Computed values

C7H8O2Te [P-1] by MACE-MPA-0+D3(BJ) (machine-learned potential) (remark: doubtful: it relaxed to a cell whose proportions differ from the given one's by over 8%) → softest optical mode frequency at q = 0 (negative if unstable) 27.67 cm-1